ωB97M-V/SMD//B3LYP-D4 with no outer waters run on [Fe(C₃H₅NO₂S)(H₂O)₃]+ in water, octahedral, sextet, ligand bound by 1 amine N, 1 carboxyl O and 1 thiol S; ligand, in any protonation state: L-cysteinate (remark: a ligand is largely a radical, so the oxidation state is only formal) finished: IAO charge on Fe = 1.73 e, intrinsic atomic orbital charge on the L-cysteinate ligand = -1.05 e, mean IAO fragment charge per aquo ligand = 0.11 e, highest IAO charge on any H atom = 0.446 e, electron spin population at the iron centre = 4.18
optB88-vdW//rev-vdW-DF2 run on OCHNCO(ads) on Cu(111) (remark: the same calculation in rev-vdW-DF2 missed its lab check on binding energies) finished: harmonic Gibbs free energy of adsorption at 10 Pa and 200 °C = 0.46 eV, harmonic Gibbs free energy of adsorption at 10 Pa and 300 °C = 0.74 eV, harmonic Gibbs free energy of adsorption at 10 Pa and 400 °C = 1.02 eV